Computed values

* CaSrO$_2$ (P4/mmm): MN12-SX computed minimum vertical band gap 4.909 eV
* tetragonal beryllium mercury zinc telluride (BeHgZn₂Te₄) (P4̄m2): r2SCAN+D4 computed minimum vertical band gap 1.283 eV
* YLiSSe (R3m): WC computed minimum vertical band gap 2.674 eV
* Be$_2$Hg$_2$CdO$_5$ (R3m): hybrid DFT (HSE06) computed minimum vertical band gap 0.989 eV
* ZrZnF$_6$ (R$\bar{3}$), uniaxially strained by +0.8% along [0001]: HLE16 computed minimum vertical band gap 6.936 eV
* Ga$_2$In$_2$S$_3$Se (Cm), biaxially strained by +3% in the (100) plane, cell otherwise fixed: HSE06+D3(BJ) computed minimum vertical band gap 1.295 eV, ΔE vs. the undeformed cell 15.38 meV/atom, average in-plane stress (σ$_{xx}$ + σ$_{yy}$)/2 (tensile > 0) 3.240 GPa
* RbCsAg3AuAs2 (Cm), on the lattice of RbCsAg3AuP2: hybrid DFT (HSE06) computed minimum vertical band gap 1.534 eV
* ZrS$_2$ (R$\bar{3}$m), at the lattice parameters of ZrSe$_2$: DFT-LDA computed minimum vertical band gap 1.572 eV